First-principles data

Ca3UO6 (tricalcium uranate) (R-3), p-type carriers
functional: HSE06+SOC
Seebeck coefficient S at T = 600 K and doping concentration 1e+18 cm⁻³: 730 μV/K
Seebeck coefficient S at T = 600 K and doping concentration 1e+19 cm⁻³: 532 μV/K
Seebeck coefficient S at T = 600 K and doping concentration 1e+20 cm⁻³: 336 μV/K
Seebeck coefficient S at T = 600 K and doping concentration 1e+21 cm⁻³: 152 μV/K

Zn3(AsO4)2 (zinc orthoarsenate) (P21/c), p-type carriers
functional: HSE06+SOC
Seebeck coefficient S at T = 600 K and doping concentration 1e+18 cm⁻³: 713 μV/K
Seebeck coefficient S at T = 600 K and doping concentration 1e+19 cm⁻³: 514 μV/K
Seebeck coefficient S at T = 600 K and doping concentration 1e+20 cm⁻³: 318 μV/K
Seebeck coefficient S at T = 600 K and doping concentration 1e+21 cm⁻³: 139 μV/K

NaP2S6Sb (P21), p-type carriers
functional: HSE06+SOC
Seebeck coefficient S at T = 600 K and doping concentration 1e+18 cm⁻³: 718 μV/K
Seebeck coefficient S at T = 600 K and doping concentration 1e+19 cm⁻³: 520 μV/K
Seebeck coefficient S at T = 600 K and doping concentration 1e+20 cm⁻³: 324 μV/K
Seebeck coefficient S at T = 600 K and doping concentration 1e+21 cm⁻³: 147 μV/K

Al3Cs2F12Na (R-3m), negative charge carriers (e⁻)
functional: r2SCAN+SOC
Seebeck coefficient S at T = 600 K and doping concentration 1e+18 cm⁻³: -493 μV/K
Seebeck coefficient S at T = 600 K and doping concentration 1e+19 cm⁻³: -297 μV/K
Seebeck coefficient S at T = 600 K and doping concentration 1e+20 cm⁻³: -123 μV/K

Ca2S5Sb2 (P21/c), negative charge carriers (e⁻)
functional: r2SCAN+SOC
Seebeck coefficient S at T = 600 K and doping concentration 1e+18 cm⁻³: -604 μV/K
Seebeck coefficient S at T = 600 K and doping concentration 1e+19 cm⁻³: -406 μV/K
Seebeck coefficient S at T = 600 K and doping concentration 1e+20 cm⁻³: -206 μV/K
Seebeck coefficient S at T = 600 K and doping concentration 1e+21 cm⁻³: -31 μV/K

chalcopyrite lithium gallium telluride, negative charge carriers (e⁻)
functional: HSE06+SOC
Seebeck coefficient S at T = 600 K and doping concentration 1e+18 cm⁻³: -679 μV/K
Seebeck coefficient S at T = 600 K and doping concentration 1e+19 cm⁻³: -482 μV/K
Seebeck coefficient S at T = 600 K and doping concentration 1e+20 cm⁻³: -290 μV/K
Seebeck coefficient S at T = 600 K and doping concentration 1e+21 cm⁻³: -126 μV/K

B2C2Ho (P4/mbm), p-type carriers
functional: hybrid DFT (HSE06)
Seebeck coefficient S at T = 600 K and doping concentration 1e+18 cm⁻³: -9 μV/K
Seebeck coefficient S at T = 600 K and doping concentration 1e+19 cm⁻³: -9 μV/K
Seebeck coefficient S at T = 600 K and doping concentration 1e+20 cm⁻³: -9 μV/K
Seebeck coefficient S at T = 600 K and doping concentration 1e+21 cm⁻³: -10 μV/K

C4KLaN8Si (P21212), p-type carriers
functional: r2SCAN+SOC
Seebeck coefficient S at T = 600 K and doping concentration 1e+18 cm⁻³: 746 μV/K
Seebeck coefficient S at T = 600 K and doping concentration 1e+19 cm⁻³: 548 μV/K
Seebeck coefficient S at T = 600 K and doping concentration 1e+20 cm⁻³: 350 μV/K
Seebeck coefficient S at T = 600 K and doping concentration 1e+21 cm⁻³: 151 μV/K

Al3O3N (Pnma), electrons
functional: r2SCAN+SOC
Seebeck coefficient S at T = 600 K and doping concentration 1e+18 cm⁻³: -459 μV/K
Seebeck coefficient S at T = 600 K and doping concentration 1e+19 cm⁻³: -265 μV/K
Seebeck coefficient S at T = 600 K and doping concentration 1e+20 cm⁻³: -101 μV/K

CdMg3Te4 (P-4m2), negative charge carriers (e⁻)
functional: HSE06+SOC
Seebeck coefficient S at T = 600 K and doping concentration 1e+18 cm⁻³: -361 μV/K
Seebeck coefficient S at T = 600 K and doping concentration 1e+19 cm⁻³: -176 μV/K
Seebeck coefficient S at T = 600 K and doping concentration 1e+20 cm⁻³: -56 μV/K

chalcopyrite CdSb2Sn, p-type carriers
functional: r2SCAN+SOC
remark: The undoped crystal's own electrons and holes change the coefficient by 10 μV/K or more up to 10¹⁹ per cm³ at 300 K, up to 10¹⁹ at 600 K and up to 10²⁰ at 900 K, and the second set's often at heavier doping and lower temperature too. Those values, of which some even have their sign reversed, hang on the gap, and on giving electrons and holes the same relaxation time. r2SCAN usually makes a gap too narrow
Seebeck coefficient S at T = 600 K and doping concentration 1e+18 cm⁻³: -62 μV/K
Seebeck coefficient S at T = 600 K and doping concentration 1e+19 cm⁻³: 126 μV/K
Seebeck coefficient S at T = 600 K and doping concentration 1e+20 cm⁻³: 128 μV/K

Cs2Li3I5 (C2/m), holes
functional: HSE06+SOC
Seebeck coefficient S at T = 600 K and doping concentration 1e+18 cm⁻³: 617 μV/K
Seebeck coefficient S at T = 600 K and doping concentration 1e+19 cm⁻³: 420 μV/K
Seebeck coefficient S at T = 600 K and doping concentration 1e+20 cm⁻³: 231 μV/K
Seebeck coefficient S at T = 600 K and doping concentration 1e+21 cm⁻³: 82 μV/K